Relaxed structures from a DFT study of N at the coincidence interface of Cu(111) with Ta-terminated rock-salt TaN(111)

They can include metastable forms and reference structures, such as a clean host or a free molecule. Learned potentials proposed many of the starting structures, and made any amorphous part.

A slab (Cu91N28Ta36), relaxed in r2SCAN with the first 31 atoms held:
155
Lattice="8.849 2.1896 0 -6.3207 6.5687 0 0 0 35.55" pbc="T T F"
N 3.069 7.155 13.028
N 7.215 2.768 13.059
N 2.068 4.055 13.083
N 5.17 4.877 13.058
N -0.067 6.263 13.091
N 1.239 1.227 13.166
N 4.241 1.917 13.184
N -0.879 3.367 13.219
N -2.952 5.534 13.167
Ta 1.726 5.855 14.301
Ta -3.363 7.284 14.332
Ta 0.859 2.966 14.448
Ta 3.802 3.659 14.387
Ta -1.238 5.134 14.439
Ta 4.595 6.515 14.43
Ta -0.328 8.025 14.405
Ta 2.549 8.716 14.428
Ta 6.714 4.328 14.551
Cu 2.815 2.217 16.544
Cu 1.881 4.418 16.527
Cu 0.386 6.465 16.525
Cu 2.893 6.743 16.546
Cu 5.226 2.514 16.648
Cu 4.375 4.782 16.629
Cu -4.516 6.466 16.57
Cu -1.986 6.762 16.557
Cu 0.352 1.827 16.685
Cu 7.64 2.165 16.657
Cu -0.539 4.129 16.67
Cu -2.955 4.54 16.66
Cu -2.065 2.259 17.023
Ta -1.971 2.309 6.515
Ta 0.164 0.096 6.56
Ta 3.098 0.857 6.595
Ta 5.985 1.535 6.605
Ta 0.99 3.023 6.598
Ta 3.889 3.723 6.606
Ta -4.096 4.519 6.561
Ta -1.141 5.234 6.598
Ta 1.828 5.96 6.769
N -0.33 1.806 7.836
N 5.635 3.296 7.777
N -2.409 3.968 7.844
N 0.34 4.531 7.947
N 3.697 5.446 7.869
N -4.488 6.206 7.855
N 1.385 7.846 7.857
N 2.627 2.466 7.966
N -1.629 6.893 7.967
Ta 2.209 4.316 8.974
Ta 0.204 6.407 8.977
Ta 3.052 7.14 9.144
Ta 1.234 1.204 9.242
Ta 4.443 2.147 9.248
Ta 7.239 2.852 9.246
Ta 5.262 4.908 9.247
Ta -0.884 3.35 9.286
Ta -2.944 5.56 9.254
N 3.083 0.851 10.245
N 1.027 3.056 10.32
N -1.098 5.265 10.318
N 3.734 3.795 10.463
N 1.742 5.875 10.496
N -0.267 7.944 10.475
N 4.605 6.54 10.614
N 2.517 8.71 10.625
N 6.735 4.345 10.799
Ta 5.392 3.071 11.746
Ta -4.461 6.226 11.73
Ta -0.267 1.835 11.768
Ta 2.562 2.367 11.754
Ta -2.372 4.014 11.763
Ta 0.362 4.545 11.762
Ta -1.74 6.815 11.754
Ta 3.385 5.316 11.922
Ta 1.241 7.537 11.932
Cu 1.718 5.873 18.648
Cu 1.74 1.466 18.729
Cu 4.215 1.504 18.72
Cu 0.535 3.618 18.75
Cu 3.03 3.704 18.652
Cu -0.814 5.833 18.661
Cu -3.315 5.909 18.727
Cu 4.267 5.972 18.725
Cu 0.36 8.03 18.74
Cu 2.941 8.097 18.667
Cu -0.808 1.448 18.879
Cu -2.035 3.726 18.883
Cu 5.47 3.708 18.86
Cu 0.478 0.754 20.837
Cu 2.985 0.765 20.817
Cu 1.741 2.948 20.799
Cu 4.227 2.943 20.825
Cu 0.454 5.143 20.758
Cu 2.98 5.144 20.752
Cu -4.605 5.162 20.789
Cu -2.073 5.172 20.839
Cu -0.825 7.32 20.801
Cu 1.717 7.33 20.76
Cu 6.763 2.936 20.855
Cu -0.789 2.954 20.861
Cu 5.498 5.16 20.854
Cu 1.711 4.409 22.847
Cu 0.455 6.597 22.85
Cu 2.983 6.593 22.843
Cu -2.077 2.219 22.898
Cu 0.46 2.214 22.892
Cu 2.976 2.216 22.882
Cu 5.502 2.218 22.886
Cu 8.043 2.21 22.877
Cu -3.34 4.415 22.886
Cu -0.808 4.416 22.881
Cu 4.234 4.408 22.877
Cu -4.594 6.59 22.887
Cu -2.075 6.605 22.894
Cu -0.816 1.487 24.95
Cu 1.717 1.482 24.945
Cu 4.24 1.492 24.949
Cu 0.447 3.676 24.94
Cu 2.969 3.676 24.931
Cu -0.812 5.864 24.94
Cu 1.715 5.862 24.915
Cu 4.247 5.867 24.937
Cu 2.985 8.05 24.932
Cu 0.446 8.057 24.931
Cu -2.076 3.679 24.951
Cu 5.503 3.682 24.951
Cu -3.335 5.862 24.958
Cu 2.974 0.747 26.999
Cu 0.441 0.755 26.987
Cu -0.821 2.946 27.018
Cu 1.709 2.943 26.99
Cu 4.239 2.943 26.992
Cu 6.766 2.947 27.008
Cu -4.602 5.127 27.01
Cu -2.078 5.123 27.023
Cu 0.446 5.127 27.001
Cu 2.986 5.134 26.977
Cu 5.513 5.135 27.02
Cu -0.817 7.311 26.985
Cu 1.713 7.318 26.961
Cu 0.475 2.199 29.029
Cu 2.975 2.208 29.035
Cu 5.498 2.18 29.019
Cu 8.031 2.186 29.017
Cu 1.742 4.409 29.015
Cu 4.219 4.38 29.026
Cu -4.633 6.606 29.024
Cu -2.085 6.617 29.033
Cu 0.468 6.597 29.014
Cu 2.96 6.597 29.015
Cu 6.765 4.306 29.138
Cu -3.418 4.448 29.137
Cu -0.733 4.44 29.134
N -2.076 3.668 30.084

A slab (Cu91N28Ta36), relaxed in r2SCAN with the first 31 atoms held:
155
Lattice="8.849 2.1896 0 -6.3207 6.5687 0 0 0 35.55" pbc="T T F"
N 3.069 7.155 13.028
N 7.215 2.768 13.059
N 2.068 4.055 13.083
N 5.17 4.877 13.058
N -0.067 6.263 13.091
N 1.239 1.227 13.166
N 4.241 1.917 13.184
N -0.879 3.367 13.219
N -2.952 5.534 13.167
Ta 1.726 5.855 14.301
Ta -3.363 7.284 14.332
Ta 0.859 2.966 14.448
Ta 3.802 3.659 14.387
Ta -1.238 5.134 14.439
Ta 4.595 6.515 14.43
Ta -0.328 8.025 14.405
Ta 2.549 8.716 14.428
Ta 6.714 4.328 14.551
Cu 2.815 2.217 16.544
Cu 1.881 4.418 16.527
Cu 0.386 6.465 16.525
Cu 2.893 6.743 16.546
Cu 5.226 2.514 16.648
Cu 4.375 4.782 16.629
Cu -4.516 6.466 16.57
Cu -1.986 6.762 16.557
Cu 0.352 1.827 16.685
Cu 7.64 2.165 16.657
Cu -0.539 4.129 16.67
Cu -2.955 4.54 16.66
Cu -2.065 2.259 17.023
Ta -1.971 2.309 6.514
Ta 0.164 0.097 6.559
Ta 3.099 0.858 6.594
Ta 5.986 1.536 6.604
Ta 0.99 3.024 6.598
Ta 3.889 3.723 6.606
Ta -4.096 4.519 6.56
Ta -1.14 5.235 6.598
Ta 1.828 5.96 6.769
N -0.329 1.807 7.836
N 5.635 3.297 7.777
N -2.409 3.968 7.843
N 0.34 4.532 7.947
N 3.697 5.447 7.868
N -4.488 6.207 7.854
N 1.386 7.846 7.856
N 2.627 2.467 7.966
N -1.629 6.894 7.967
Ta 2.21 4.317 8.973
Ta 0.204 6.408 8.977
Ta 3.053 7.141 9.145
Ta 1.234 1.204 9.242
Ta 4.443 2.147 9.248
Ta 7.239 2.852 9.246
Ta 5.262 4.909 9.247
Ta -0.884 3.35 9.286
Ta -2.945 5.56 9.253
N 3.083 0.851 10.245
N 1.027 3.056 10.319
N -1.098 5.266 10.318
N 3.734 3.795 10.462
N 1.742 5.875 10.495
N -0.266 7.944 10.476
N 4.606 6.54 10.615
N 2.517 8.711 10.626
N 6.735 4.345 10.798
Ta 5.391 3.071 11.745
Ta -4.46 6.226 11.73
Ta -0.268 1.835 11.767
Ta 2.562 2.367 11.753
Ta -2.372 4.015 11.764
Ta 0.362 4.545 11.761
Ta -1.74 6.815 11.754
Ta 3.385 5.315 11.922
Ta 1.242 7.536 11.934
Cu 1.717 5.874 18.645
Cu 1.74 1.469 18.728
Cu 4.214 1.506 18.718
Cu 3.031 3.706 18.652
Cu -0.812 5.834 18.665
Cu -3.313 5.911 18.729
Cu 4.268 5.973 18.726
Cu 0.359 8.033 18.739
Cu 2.942 8.1 18.664
Cu 0.535 3.62 18.751
Cu -0.809 1.45 18.879
Cu -2.034 3.728 18.88
Cu 5.469 3.709 18.863
Cu 2.982 5.147 20.749
Cu 0.478 0.755 20.834
Cu 2.985 0.767 20.818
Cu 1.742 2.949 20.801
Cu 4.227 2.943 20.828
Cu 0.458 5.146 20.761
Cu -4.605 5.164 20.79
Cu -2.073 5.172 20.84
Cu -0.827 7.322 20.799
Cu 1.718 7.332 20.754
Cu 6.764 2.936 20.857
Cu -0.788 2.955 20.861
Cu 5.503 5.161 20.855
Cu 1.718 4.413 22.844
Cu 0.458 6.604 22.844
Cu 2.984 6.598 22.844
Cu -2.071 2.217 22.903
Cu 0.462 2.215 22.891
Cu 2.975 2.216 22.894
Cu 5.502 2.216 22.887
Cu 8.046 2.212 22.877
Cu -3.34 4.415 22.886
Cu -0.803 4.418 22.878
Cu 4.237 4.409 22.871
Cu -4.598 6.594 22.889
Cu -2.077 6.606 22.891
Cu -2.069 3.682 24.943
Cu 0.458 3.678 24.931
Cu 2.973 3.683 24.934
Cu 5.503 3.676 24.944
Cu -3.342 5.869 24.948
Cu -0.807 5.873 24.932
Cu 1.715 5.872 24.915
Cu 4.246 5.87 24.932
Cu 0.453 8.06 24.931
Cu 2.98 8.053 24.947
Cu -0.806 1.485 24.958
Cu 1.715 1.482 24.963
Cu 4.241 1.488 24.951
Cu 0.452 0.75 27.03
Cu 2.975 0.747 27.019
Cu -0.804 2.943 27.007
Cu 1.703 2.943 27.004
Cu 4.23 2.943 26.988
Cu 6.776 2.933 27.003
Cu -4.598 5.142 27.005
Cu -2.073 5.138 26.988
Cu 0.453 5.133 26.976
Cu 2.98 5.145 26.978
Cu 5.514 5.128 26.984
Cu -0.809 7.325 26.986
Cu 1.712 7.329 27.002
Cu -2.102 2.215 29.028
Cu 2.994 2.232 29.035
Cu 5.472 2.199 29.017
Cu -3.307 4.376 29.017
Cu -0.803 4.423 29.022
Cu 1.722 4.44 29.013
Cu 4.243 4.403 29.023
Cu -2.058 6.575 29.029
Cu 0.432 6.586 29.02
Cu 2.989 6.568 29.027
Cu 7.945 2.167 29.15
Cu 0.458 2.313 29.152
Cu -4.513 6.527 29.158
N 0.457 0.748 30.074

A slab (Cu91N28Ta36), relaxed in r2SCAN with the first 31 atoms held:
155
Lattice="8.849 2.1896 0 -6.3207 6.5687 0 0 0 35.55" pbc="T T F"
N 3.069 7.155 13.028
N 7.215 2.768 13.059
N 2.068 4.055 13.083
N 5.17 4.877 13.058
N -0.067 6.263 13.091
N 1.239 1.227 13.166
N 4.241 1.917 13.184
N -0.879 3.367 13.219
N -2.952 5.534 13.167
Ta 1.726 5.855 14.301
Ta -3.363 7.284 14.332
Ta 0.859 2.966 14.448
Ta 3.802 3.659 14.387
Ta -1.238 5.134 14.439
Ta 4.595 6.515 14.43
Ta -0.328 8.025 14.405
Ta 2.549 8.716 14.428
Ta 6.714 4.328 14.551
Cu 2.815 2.217 16.544
Cu 1.881 4.418 16.527
Cu 0.386 6.465 16.525
Cu 2.893 6.743 16.546
Cu 5.226 2.514 16.648
Cu 4.375 4.782 16.629
Cu -4.516 6.466 16.57
Cu -1.986 6.762 16.557
Cu 0.352 1.827 16.685
Cu 7.64 2.165 16.657
Cu -0.539 4.129 16.67
Cu -2.955 4.54 16.66
Cu -2.065 2.259 17.023
N -0.783 3.463 5.438
Ta -2.076 2.261 6.407
Ta 0.913 3.036 6.45
Ta -1.167 5.193 6.46
Ta 3.05 0.843 6.606
Ta 5.901 1.512 6.56
Ta 3.834 3.68 6.572
Ta 0.095 0.026 6.748
Ta -4.196 4.477 6.713
Ta 1.748 5.901 6.831
N -0.389 1.847 7.784
N 5.578 3.258 7.794
N -2.417 3.951 7.825
N 0.285 4.501 7.878
N 3.642 5.326 7.938
N -4.449 6.204 7.939
N 1.221 7.801 7.909
N 2.623 2.459 7.959
N -1.652 6.891 7.959
Ta 2.127 4.285 9.002
Ta 0.157 6.345 9.009
Ta 2.993 7.106 9.067
Ta 1.194 1.235 9.213
Ta 4.417 2.129 9.247
Ta 7.223 2.854 9.255
Ta -0.902 3.34 9.268
Ta 5.25 4.876 9.267
Ta -2.91 5.548 9.294
N 3.038 0.844 10.249
N 1.005 3.031 10.355
N -1.105 5.243 10.369
N 3.72 3.781 10.47
N 1.749 5.891 10.508
N -0.277 7.952 10.493
N 4.565 6.559 10.558
N 2.535 8.688 10.58
N 6.736 4.337 10.806
Ta -4.46 6.223 11.74
Ta -0.269 1.826 11.771
Ta 2.567 2.35 11.764
Ta 5.377 3.076 11.757
Ta -2.396 4.012 11.76
Ta 0.366 4.539 11.76
Ta -1.758 6.817 11.758
Ta 3.388 5.317 11.923
Ta 1.242 7.542 11.947
Cu 1.718 5.873 18.647
Cu 1.741 1.468 18.729
Cu 4.215 1.506 18.72
Cu 3.031 3.705 18.652
Cu -0.814 5.833 18.662
Cu -3.314 5.911 18.729
Cu 4.268 5.973 18.725
Cu 0.359 8.032 18.739
Cu 2.941 8.098 18.665
Cu 0.535 3.618 18.751
Cu -0.81 1.45 18.879
Cu -2.033 3.727 18.881
Cu 5.47 3.708 18.862
Cu 2.981 5.144 20.748
Cu 0.477 0.755 20.833
Cu 2.985 0.766 20.819
Cu 1.742 2.948 20.801
Cu 4.227 2.944 20.828
Cu 0.455 5.144 20.759
Cu -4.606 5.163 20.791
Cu -2.074 5.171 20.839
Cu -0.826 7.319 20.797
Cu 1.717 7.331 20.755
Cu 6.764 2.936 20.858
Cu -0.789 2.956 20.861
Cu 5.5 5.161 20.854
Cu 1.714 4.411 22.845
Cu 0.454 6.599 22.846
Cu 2.98 6.593 22.84
Cu -2.076 2.218 22.9
Cu 0.46 2.215 22.889
Cu 2.976 2.215 22.89
Cu 5.501 2.213 22.886
Cu 8.044 2.208 22.875
Cu -3.342 4.415 22.887
Cu -0.808 4.418 22.881
Cu 4.233 4.407 22.875
Cu -4.599 6.593 22.887
Cu -2.076 6.605 22.893
Cu -0.813 1.484 24.946
Cu -2.077 3.682 24.946
Cu 0.451 3.68 24.934
Cu 2.971 3.681 24.936
Cu 5.501 3.679 24.945
Cu -0.81 5.873 24.937
Cu 1.714 5.869 24.918
Cu 4.239 5.869 24.933
Cu 0.449 8.057 24.934
Cu 2.979 8.051 24.935
Cu 1.713 1.486 24.951
Cu 4.24 1.492 24.954
Cu -3.34 5.869 24.952
Cu 0.447 0.747 27
Cu 2.975 0.751 27.008
Cu -0.816 2.941 26.996
Cu 1.709 2.941 26.998
Cu 4.235 2.944 27.001
Cu 6.765 2.942 26.996
Cu -4.61 5.13 26.999
Cu -2.077 5.133 27.002
Cu 0.449 5.132 26.991
Cu 2.972 5.133 26.99
Cu 5.502 5.133 26.997
Cu -0.816 7.322 26.999
Cu 1.71 7.319 26.99
Cu -2.083 2.21 29.037
Cu 0.446 2.208 29.039
Cu 2.973 2.209 29.044
Cu 5.502 2.211 29.039
Cu 8.03 2.208 29.037
Cu -3.345 4.4 29.04
Cu -0.816 4.399 29.038
Cu 1.71 4.399 29.036
Cu 4.238 4.401 29.038
Cu -4.61 6.587 29.044
Cu -2.08 6.589 29.044
Cu 0.448 6.588 29.036
Cu 2.974 6.588 29.036

A slab (Cu90N28Ta36), relaxed in r2SCAN with the first 31 atoms held:
154
Lattice="8.849 2.1896 0 -6.3207 6.5687 0 0 0 35.55" pbc="T T F"
N 3.069 7.155 13.028
N 7.215 2.768 13.059
N 2.068 4.055 13.083
N 5.17 4.877 13.058
N -0.067 6.263 13.091
N 1.239 1.227 13.166
N 4.241 1.917 13.184
N -0.879 3.367 13.219
N -2.952 5.534 13.167
Ta 1.726 5.855 14.301
Ta -3.363 7.284 14.332
Ta 0.859 2.966 14.448
Ta 3.802 3.659 14.387
Ta -1.238 5.134 14.439
Ta 4.595 6.515 14.43
Ta -0.328 8.025 14.405
Ta 2.549 8.716 14.428
Ta 6.714 4.328 14.551
Cu 2.815 2.217 16.544
Cu 1.881 4.418 16.527
Cu 0.386 6.465 16.525
Cu 2.893 6.743 16.546
Cu 5.226 2.514 16.648
Cu 4.375 4.782 16.629
Cu -4.516 6.466 16.57
Cu -1.986 6.762 16.557
Cu 0.352 1.827 16.685
Cu 7.64 2.165 16.657
Cu -0.539 4.129 16.67
Cu -2.955 4.54 16.66
Cu -2.065 2.259 17.023
Ta -1.97 2.309 6.514
Ta 0.164 0.097 6.559
Ta 3.099 0.858 6.594
Ta 5.986 1.536 6.605
Ta 0.991 3.024 6.597
Ta 3.889 3.723 6.606
Ta -4.095 4.519 6.56
Ta -1.14 5.234 6.598
Ta 1.828 5.96 6.769
N -0.329 1.807 7.836
N 5.635 3.296 7.777
N -2.408 3.968 7.843
N 0.341 4.532 7.947
N 3.697 5.447 7.868
N -4.488 6.207 7.854
N 1.387 7.845 7.857
N 2.627 2.466 7.966
N -1.629 6.893 7.967
Ta 2.21 4.316 8.974
Ta 0.204 6.407 8.977
Ta 3.054 7.141 9.145
Ta 1.235 1.204 9.242
Ta 4.443 2.147 9.248
Ta 7.239 2.852 9.246
Ta 5.262 4.909 9.246
Ta -0.884 3.35 9.286
Ta -2.945 5.56 9.252
N 3.083 0.851 10.245
N 1.027 3.056 10.319
N -1.099 5.265 10.317
N 3.734 3.795 10.463
N 1.742 5.875 10.496
N -0.266 7.944 10.476
N 4.606 6.539 10.616
N 2.517 8.711 10.626
N 6.735 4.346 10.798
Ta 5.392 3.071 11.745
Ta -4.461 6.226 11.729
Ta -0.267 1.835 11.767
Ta 2.562 2.367 11.754
Ta -2.371 4.015 11.764
Ta 0.362 4.545 11.761
Ta -1.74 6.815 11.754
Ta 3.384 5.316 11.923
Ta 1.241 7.537 11.933
Cu 1.716 5.873 18.649
Cu 1.738 1.467 18.728
Cu 4.212 1.504 18.718
Cu 3.028 3.703 18.651
Cu -0.815 5.832 18.662
Cu -3.318 5.907 18.727
Cu 4.265 5.97 18.726
Cu 0.358 8.031 18.739
Cu 2.937 8.096 18.667
Cu 0.532 3.618 18.752
Cu -0.81 1.448 18.879
Cu -2.035 3.724 18.883
Cu 5.47 3.706 18.862
Cu 0.474 0.754 20.835
Cu 2.982 0.762 20.813
Cu 1.737 2.946 20.803
Cu 4.225 2.941 20.823
Cu 0.452 5.144 20.761
Cu 2.976 5.141 20.751
Cu -4.612 5.158 20.789
Cu -2.078 5.166 20.838
Cu -0.828 7.319 20.796
Cu 1.711 7.331 20.762
Cu 6.764 2.937 20.861
Cu -0.792 2.953 20.864
Cu 5.497 5.156 20.857
Cu 2.973 6.59 22.842
Cu -2.073 2.223 22.913
Cu 0.454 2.215 22.894
Cu 2.972 2.21 22.878
Cu 5.503 2.215 22.88
Cu 8.044 2.213 22.884
Cu -3.344 4.409 22.886
Cu -0.813 4.416 22.887
Cu 1.707 4.407 22.85
Cu 4.23 4.402 22.871
Cu -4.601 6.585 22.88
Cu -2.079 6.598 22.885
Cu 0.447 6.595 22.855
Cu 1.706 1.478 24.932
Cu 4.247 1.485 24.922
Cu 0.442 3.676 24.945
Cu 2.97 3.667 24.928
Cu 5.508 3.679 24.943
Cu -3.346 5.859 24.947
Cu 1.702 5.856 24.922
Cu 4.234 5.854 24.924
Cu 2.973 8.046 24.937
Cu 0.452 8.051 24.925
Cu -0.807 1.49 24.977
Cu -2.081 3.697 24.982
Cu -0.83 5.863 24.959
Cu 2.99 0.788 26.943
Cu 0.497 0.729 27.034
Cu 1.698 2.937 26.986
Cu 4.251 2.92 26.979
Cu 6.797 2.926 26.997
Cu -0.827 2.96 27.04
Cu -4.642 5.092 26.971
Cu 0.419 5.127 27.003
Cu 2.963 5.104 26.982
Cu 5.5 5.102 26.997
Cu -0.812 7.329 26.99
Cu 1.705 7.305 26.982
Cu -2.143 5.204 27.088
Cu 0.467 2.181 29.041
Cu 2.961 2.192 28.984
Cu 5.546 2.212 28.996
Cu 8.132 2.174 29.032
Cu 4.168 4.282 29.03
Cu 1.633 4.376 29.034
N -2.485 5.665 29.002
Cu -4.296 6.465 29.029
Cu 2.953 6.525 29.027
Cu 0.479 6.609 29.012
Cu -2.045 2.135 29.056
Cu -3.469 4.114 29.138
Cu -0.918 4.489 29.113

A slab (Cu90N28Ta36), relaxed in r2SCAN with the first 31 atoms held:
154
Lattice="8.849 2.1896 0 -6.3207 6.5687 0 0 0 35.55" pbc="T T F"
N 3.069 7.155 13.028
N 7.215 2.768 13.059
N 2.068 4.055 13.083
N 5.17 4.877 13.058
N -0.067 6.263 13.091
N 1.239 1.227 13.166
N 4.241 1.917 13.184
N -0.879 3.367 13.219
N -2.952 5.534 13.167
Ta 1.726 5.855 14.301
Ta -3.363 7.284 14.332
Ta 0.859 2.966 14.448
Ta 3.802 3.659 14.387
Ta -1.238 5.134 14.439
Ta 4.595 6.515 14.43
Ta -0.328 8.025 14.405
Ta 2.549 8.716 14.428
Ta 6.714 4.328 14.551
Cu 2.815 2.217 16.544
Cu 1.881 4.418 16.527
Cu 0.386 6.465 16.525
Cu 2.893 6.743 16.546
Cu 5.226 2.514 16.648
Cu 4.375 4.782 16.629
Cu -4.516 6.466 16.57
Cu -1.986 6.762 16.557
Cu 0.352 1.827 16.685
Cu 7.64 2.165 16.657
Cu -0.539 4.129 16.67
Cu -2.955 4.54 16.66
Cu -2.065 2.259 17.023
Ta -1.975 2.306 6.519
Ta 0.161 0.091 6.568
Ta 3.093 0.853 6.598
Ta 5.981 1.53 6.604
Ta 0.987 3.021 6.599
Ta 3.883 3.719 6.605
Ta -4.101 4.517 6.569
Ta -1.145 5.232 6.599
Ta 1.823 5.956 6.772
N -0.333 1.806 7.838
N 5.63 3.292 7.779
N -2.411 3.966 7.846
N 0.336 4.529 7.948
N 3.697 5.436 7.872
N -4.491 6.205 7.864
N 1.375 7.847 7.861
N 2.627 2.465 7.967
N -1.631 6.894 7.968
Ta 2.206 4.314 8.974
Ta 0.201 6.404 8.978
Ta 3.045 7.133 9.135
Ta 1.233 1.21 9.246
Ta 4.442 2.147 9.249
Ta 7.235 2.853 9.248
Ta 5.263 4.905 9.249
Ta -0.885 3.349 9.288
Ta -2.94 5.56 9.258
N 3.081 0.851 10.248
N 1.026 3.058 10.324
N -1.097 5.265 10.322
N 3.733 3.795 10.463
N 1.741 5.875 10.495
N -0.268 7.944 10.477
N 4.602 6.542 10.608
N 2.519 8.707 10.617
N 6.735 4.345 10.802
Ta 5.391 3.071 11.746
Ta -4.461 6.225 11.73
Ta -0.267 1.832 11.766
Ta 2.562 2.367 11.755
Ta -2.375 4.015 11.763
Ta 0.362 4.545 11.764
Ta -1.741 6.815 11.755
Ta 3.385 5.316 11.922
Ta 1.241 7.537 11.933
Cu 1.717 5.869 18.646
Cu 1.739 1.464 18.729
Cu 4.214 1.503 18.721
Cu 3.029 3.701 18.651
Cu -0.813 5.83 18.663
Cu -3.314 5.907 18.728
Cu 4.267 5.969 18.725
Cu 0.358 8.028 18.737
Cu 2.94 8.095 18.664
Cu 0.533 3.614 18.752
Cu -0.812 1.445 18.879
Cu -2.034 3.722 18.883
Cu 5.47 3.705 18.861
Cu 2.979 5.139 20.749
Cu 0.475 0.75 20.834
Cu 2.984 0.762 20.818
Cu 1.74 2.943 20.804
Cu 4.226 2.941 20.83
Cu 0.455 5.14 20.761
Cu -4.607 5.159 20.785
Cu -2.073 5.166 20.838
Cu -0.827 7.317 20.798
Cu 1.715 7.328 20.751
Cu -0.791 2.948 20.863
Cu 6.759 2.93 20.86
Cu 5.498 5.155 20.855
Cu 1.713 4.405 22.848
Cu 0.456 6.598 22.843
Cu 2.981 6.592 22.831
Cu -2.08 2.209 22.901
Cu 0.463 2.207 22.898
Cu 2.974 2.208 22.895
Cu 5.492 2.211 22.899
Cu 8.041 2.207 22.872
Cu -3.342 4.413 22.879
Cu -0.804 4.409 22.879
Cu 4.229 4.403 22.877
Cu -4.598 6.589 22.883
Cu -2.075 6.602 22.892
Cu -0.818 1.477 24.946
Cu -2.079 3.669 24.928
Cu 0.462 3.663 24.943
Cu 2.969 3.665 24.941
Cu -3.34 5.858 24.949
Cu -0.795 5.87 24.92
Cu 1.72 5.863 24.908
Cu 4.24 5.865 24.925
Cu 2.971 8.048 24.923
Cu 0.443 8.058 24.928
Cu 1.728 1.459 24.978
Cu 4.227 1.472 24.984
Cu 5.484 3.683 24.961
Cu -2.014 5.123 26.937
Cu 0.418 0.75 26.996
Cu -0.819 2.941 26.982
Cu 1.728 2.896 27.02
Cu 4.221 2.933 27.018
Cu 6.73 2.966 26.994
Cu -4.649 5.123 26.97
Cu 0.479 5.125 26.981
Cu 2.978 5.119 26.977
Cu 5.494 5.196 27.028
Cu -0.795 7.317 27.008
Cu 1.7 7.329 26.983
Cu -3.304 7.224 27.099
Cu 0.375 2.232 29.049
Cu 5.481 2.239 29.024
Cu 7.896 2.229 29.034
Cu -2.136 2.312 29.035
Cu 1.747 4.348 29.031
Cu -0.756 4.406 28.988
Cu 4.232 4.42 29.028
Cu -3.231 4.766 29.022
Cu 0.483 6.57 29.002
Cu 2.962 6.574 29.017
N -3.075 6.732 29.02
Cu 2.987 2.096 29.12
Cu -4.909 6.615 29.142
